Calculated properties

| formula | symmetry | system | theory | remark | quadrupole coupling eQVzz/h of ⁹¹Zr [MHz] |
|---|---|---|---|---|---|
| monoclinic zirconium dioxide | P21/c | F-Ti pair (F_O–Ti_Zr), charge 0, spin 1/2, on the O site with 3 Zr at a mean 2.09 Å, about C1 symmetry, nucleus: Zr with 7 O at 2.06 to 2.29 Å, 3.38 Å from the atom with the most spin | PBEsol on HSE06 geometries | not checked against measurements | -20.2 |